First-principles data

Crystal, System, Functional, "r_min(Mo–Te), charge state q = +1 [Å]", "Distance of the Mo atom from the lattice site, charge +1 [Å]", "r_min(Mo–Te), charge state q = 0 [Å]", "Distance of the Mo atom from the lattice site, charge 0 [Å]"
rhombohedral GeTe, Mo_Ge center, DD-RSH-CAM, 2.82, 0.29, 2.86, 0.25